{"compound": "1H-CaAlSi(11-20) slab", "system": "16.8 Å thick layer", "method": "DFT-PBE", "average nearest-neighbour interatomic distance [Å]": 2.697, "slab thickness between the outermost nuclei [Å]": 15.29, "shortest nearest-neighbor distance [Å]": 2.409}
{"compound": "In2GaTe2Se(11-20) slab", "space_group": "P3m1, trigonal", "system": "8.4 Å thick layer", "method": "DFT-PBEsol", "average nearest-neighbour interatomic distance [Å]": 2.739, "slab thickness between the outermost nuclei [Å]": 7.323, "shortest nearest-neighbor distance [Å]": 2.427}
{"compound": "TiNbO4(100) slab", "space_group": "Cmmm, orthorhombic", "system": "9.9 Å thick layer", "method": "DFT-PBEsol", "average nearest-neighbour interatomic distance [Å]": 1.918, "slab thickness between the outermost nuclei [Å]": 9.114, "shortest nearest-neighbor distance [Å]": 1.815}
{"compound": "Hf2TiS6", "space_group": "C2/m, monoclinic", "system": "nanosheet, number of layers: 2", "method": "r2SCAN+D3(BJ)", "average nearest-neighbour interatomic distance [Å]": 2.475, "thickness between the outermost atoms [Å]": 8.764, "average spacing between neighboring layers [Å]": 5.842}
{"compound": "Ni3Sn3Bi(010) slab", "space_group": "Cm, monoclinic", "system": "6.1 Å thick layer", "method": "DFT-r2SCAN", "average nearest-neighbour interatomic distance [Å]": 2.556, "slab thickness between the outermost nuclei [Å]": 4.522, "shortest nearest-neighbor distance [Å]": 2.489}
{"compound": "In2Al3PAs4", "space_group": "Imm2", "system": "(010) surface, 8.2 Å film", "method": "DFT-PBEsol", "average nearest-neighbour interatomic distance [Å]": 2.461, "slab thickness between the outermost nuclei [Å]": 6.748, "shortest nearest-neighbor distance [Å]": 2.382}
{"compound": "ferroelectric orthorhombic HfO2(100) slab", "system": "7.8 Å thick layer", "method": "DFT-PBEsol", "average nearest-neighbour interatomic distance [Å]": 1.983, "slab thickness between the outermost nuclei [Å]": 7.274, "shortest nearest-neighbor distance [Å]": 1.952}
{"compound": "ZrSn3S8", "space_group": "P2/m, monoclinic", "system": "nanosheet, number of layers: 2", "method": "r2SCAN+D3(BJ)", "average nearest-neighbour interatomic distance [Å]": 2.563, "thickness between the outermost atoms [Å]": 8.935, "average spacing between neighboring layers [Å]": 5.960}
{"compound": "L11 NiCu", "space_group": "R-3m", "system": "(10-10) surface, 4.3 Å film", "method": "DFT-PBEsol", "average nearest-neighbour interatomic distance [Å]": 2.369, "slab thickness between the outermost nuclei [Å]": 3.364, "shortest nearest-neighbor distance [Å]": 2.338}
{"compound": "MgZrN2(11-20) slab", "space_group": "R-3m, rhombohedral", "system": "9.7 Å thick layer", "method": "DFT-PBE", "average nearest-neighbour interatomic distance [Å]": 2.111, "slab thickness between the outermost nuclei [Å]": 7.885, "shortest nearest-neighbor distance [Å]": 2.073}
{"compound": "MoSi2-type Hf2Cu(100) slab", "space_group": "I4/mmm, tetragonal", "system": "7.8 Å thick layer", "method": "DFT-PBEsol", "average nearest-neighbour interatomic distance [Å]": 2.744, "slab thickness between the outermost nuclei [Å]": 6.132, "shortest nearest-neighbor distance [Å]": 2.711}
{"compound": "ordered Ta0.25Nb0.75O2(010) slab", "space_group": "Cmmm, orthorhombic", "system": "3.5 Å thick layer", "method": "DFT-PBE", "average nearest-neighbour interatomic distance [Å]": 1.972, "slab thickness between the outermost nuclei [Å]": 2.561, "shortest nearest-neighbor distance [Å]": 1.945}
{"compound": "hexagonal GeSb2Te4(10-11) slab", "system": "11.2 Å thick layer", "method": "DFT-PBE", "average nearest-neighbour interatomic distance [Å]": 2.882, "slab thickness between the outermost nuclei [Å]": 11.53, "shortest nearest-neighbor distance [Å]": 2.726}
{"compound": "tetragonal YOCl(100) slab", "system": "5.9 Å thick layer", "method": "DFT-PBE", "average nearest-neighbour interatomic distance [Å]": 2.349, "slab thickness between the outermost nuclei [Å]": 5.760, "shortest nearest-neighbor distance [Å]": 2.176}
{"compound": "monoclinic ZrO2", "space_group": "P21/c", "system": "(010) surface, 5.2 Å film", "method": "DFT-r2SCAN", "average nearest-neighbour interatomic distance [Å]": 1.980, "slab thickness between the outermost nuclei [Å]": 4.157, "shortest nearest-neighbor distance [Å]": 1.933}
{"compound": "ordered HfSe0.5S1.5", "system": "nanosheet", "method": "DFT-PBE", "average nearest-neighbour interatomic distance [Å]": 2.569, "thickness between the outermost atoms [Å]": 3.060, "cell parameter a [Å]": 3.676, "lattice constant b [Å]": 6.357, "average bond length from S to its 3 closest atoms [Å]": 2.551, "average bond length from Se to its 3 closest atoms [Å]": 2.687}
{"compound": "ZnO", "system": "thin (110)-oriented layer, ~10 Å thick, outermost Zn replaced by Ni", "method": "DFT-PBE", "average nearest-neighbour interatomic distance [Å]": 1.926, "thickness between the outermost atoms [Å]": 7.967, "distance from a substituent to the closest unsubstituted atom of the slab [Å]": 1.802}
{"compound": "AgAuPdSn(100) slab", "space_group": "Pmn2_1, orthorhombic", "system": "4.7 Å thick layer", "method": "DFT-PBEsol", "average nearest-neighbour interatomic distance [Å]": 2.794, "slab thickness between the outermost nuclei [Å]": 2.595, "shortest nearest-neighbor distance [Å]": 2.770}
{"compound": "ordered TiGe0.5Si1.5(100) slab", "space_group": "C2, monoclinic", "system": "6.3 Å thick layer", "method": "DFT-PBEsol", "average nearest-neighbour interatomic distance [Å]": 2.542, "slab thickness between the outermost nuclei [Å]": 4.440, "shortest nearest-neighbor distance [Å]": 2.504}
{"compound": "PdNi(11-20) slab", "space_group": "R-3m, rhombohedral", "system": "8.0 Å thick layer", "method": "DFT-PBEsol", "average nearest-neighbour interatomic distance [Å]": 2.486, "slab thickness between the outermost nuclei [Å]": 6.694, "shortest nearest-neighbor distance [Å]": 2.395}
{"compound": "HfZrCN(11-20) slab", "space_group": "R3m, rhombohedral", "system": "6.5 Å thick layer", "method": "DFT-PBEsol", "average nearest-neighbour interatomic distance [Å]": 2.131, "slab thickness between the outermost nuclei [Å]": 4.802, "shortest nearest-neighbor distance [Å]": 2.093}
{"compound": "L12-ordered CuAu3(111) slab", "system": "4.6 Å thick layer", "method": "DFT-PBEsol", "average nearest-neighbour interatomic distance [Å]": 2.709, "slab thickness between the outermost nuclei [Å]": 2.449, "shortest nearest-neighbor distance [Å]": 2.709}
{"compound": "MgHgSeTe(11-20) slab", "space_group": "P3m1, trigonal", "system": "6.7 Å thick layer", "method": "DFT-PBEsol", "average nearest-neighbour interatomic distance [Å]": 2.610, "slab thickness between the outermost nuclei [Å]": 4.928, "shortest nearest-neighbor distance [Å]": 2.516}
{"compound": "TiPdGe(10-10) slab", "space_group": "P-62m, hexagonal", "system": "15.1 Å thick layer", "method": "DFT-PBEsol", "average nearest-neighbour interatomic distance [Å]": 2.537, "slab thickness between the outermost nuclei [Å]": 13.87, "shortest nearest-neighbor distance [Å]": 2.416}